First-principles data

According to SevenNet-l3i5 (machine-learned potential), HfNb4C5 [R-3m] has a wavenumber of the lowest-lying optical phonon at the Brillouin zone centre (negative if imaginary) of 87.32 cm-1.

According to SevenNet-0 (machine-learned potential), VHf3O8 [P-4m2, no. 115] has a wavenumber of the lowest-lying optical phonon at the Brillouin zone centre (negative if imaginary) of -125.3 cm-1.

At the PBEsol level, GaLiY [C2/m, no. 12] shows a wavenumber of the lowest-lying optical phonon at the Brillouin zone centre (negative if imaginary) of 71.22 cm-1.

At the MACE-MPA-0 (machine-learned potential) level, Al3NiSc2 [R-3m, no. 166] shows a wavenumber of the lowest-lying optical phonon at the Brillouin zone centre (negative if imaginary) of 93.70 cm-1.

At the SevenNet-l3i5 (machine-learned potential) level, Al2Co3Mn [P4/mmm, no. 123] shows a wavenumber of the lowest-lying optical phonon at the Brillouin zone centre (negative if imaginary) of 123.4 cm-1.

At the PET-OMAD-S (machine-learned potential) level, Au2In2Bi [P3m1] shows a wavenumber of the lowest-lying optical phonon at the Brillouin zone centre (negative if imaginary) of 50.93 cm-1.

At the PBEsol level, Nb2HfN [P4/nmm, no. 129] shows a wavenumber of the lowest-lying optical phonon at the Brillouin zone centre (negative if imaginary) of 71.15 cm-1.

At the PBEsol level, K2ScH5 [P4/mmm] shows a wavenumber of the lowest-lying optical phonon at the Brillouin zone centre (negative if imaginary) of -185.7 cm-1.

According to PET-OMat-S (machine-learned potential), Mn3FePd4 [P2/m] has a wavenumber of the lowest-lying optical phonon at the Brillouin zone centre (negative if imaginary) of 39.54 cm-1.

At the SevenNet-l3i5 (machine-learned potential) level, ordered Mg0.2Cd0.8S0.2Te0.8 [I-4m2, no. 119] shows a wavenumber of the lowest-lying optical phonon at the Brillouin zone centre (negative if imaginary) of 27.91 cm-1.

According to PET-OMat-S (machine-learned potential), Al4Pd5Y [P4/mmm, no. 123] has a wavenumber of the lowest-lying optical phonon at the Brillouin zone centre (negative if imaginary) of 52.37 cm-1.

At the N12 level, BeTiIrAl [F-43m] shows a wavenumber of the lowest-lying optical phonon at the Brillouin zone centre (negative if imaginary) of 223.1 cm-1 and a ne − no of 0.000.

At the PBEsol level, AgPd3Fe [Cmcm, no. 63] shows a wavenumber of the lowest-lying optical phonon at the Brillouin zone centre (negative if imaginary) of 91.58 cm-1.

At the PET-OMat-S (machine-learned potential) level, ordered Hf0.5Ti2.5C [Pm, no. 6] shows a wavenumber of the lowest-lying optical phonon at the Brillouin zone centre (negative if imaginary) of 42.84 cm-1.

At the AM05 level, Na2CsAs [R3m, no. 160] shows a wavenumber of the lowest-lying optical phonon at the Brillouin zone centre (negative if imaginary) of 46.07 cm-1.

According to PBEsol, ordered Mg0.25Cd0.75Se0.75Te0.25 [P3m1, no. 156] has a wavenumber of the lowest-lying optical phonon at the Brillouin zone centre (negative if imaginary) of 24.30 cm-1.